Calculated properties

With DFT-r2SCAN, we obtain for Ag2CuSb (100) (Pmn2_1, orthorhombic) (9.2 Å thin film) a workfunction of 4.35 eV.

With optB86b-vdW, we obtain for the (100) surface of RuSeTe (Pmn21) (9.8 Å film) a workfunction of 5.06 eV.

Calculations on CaGa2 (11-20) (P6_3/mmc, hexagonal) (9.0 Å thin film) with revPBE yield a workfunction of 3.31 eV.

Calculations on NTa (10-10) (P-62m, hexagonal) (16.5 Å thin film) with DFT-PBEsol yield a workfunction of 4.44 eV. Experimentally, NTa (phase not stated) has a work function of 4.3 eV (film, approximate, gate metal).